According to r²SCAN, Ir$_5$Zn (space group P4/mmm, tetragonal) has a states at the Fermi level of 0.90 per eV per atom.